First-principles data

film of hexagonal hafnium(0001) on orthorhombic platinum silicide (101) by r²SCAN+rVV10 => work of separation 4.32 J/m², shortest distance across 2.60 Å, contact potential -0.393 eV
film of hexagonal strontium(10-11) on tetragonal pentamolybdenum trisilicide (110) by r²SCAN+rVV10 => work of separation 2.06 J/m², shortest distance across 2.90 Å, contact potential -2.30 eV
film of cubic magnesium sulfide (100) on tetragonal silver pertechnetate (001) by r²SCAN+rVV10 => work of separation 0.912 J/m², shortest distance across 2.09 Å, interface dipole -0.368 eV
film of cubic cadmium sulfide (110) on hexagonal InGaO3(11-20) by r²SCAN+rVV10 => work of separation 0.928 J/m², shortest distance across 2.24 Å, interface dipole 1.06 eV
film of tetragonal ruthenium dioxide (110) on cubic strontium oxide (100) by r²SCAN+rVV10 (remark: this method failed a lab check: work of separation) => work of separation 0.907 J/m²
film of tetragonal niobium phosphide (103) on cubic zinc sulfide (110), coincidence cell 2 by r²SCAN+rVV10 (remark: this method failed a lab check: work of separation) => work of separation 0.567 J/m²
film of cubic rubidium calcium fluoride (110) on trigonal boron oxide (10-11), coincidence cell 4 by r²SCAN+rVV10 => work of separation 0.650 J/m², shortest distance across 1.47 Å, interface dipole -1.07 eV
film of triclinic CaGe2O5(10-1) on orthorhombic zirconia(100) by r²SCAN+rVV10 => work of separation 2.11 J/m², shortest distance across 1.86 Å, interface dipole -1.86 eV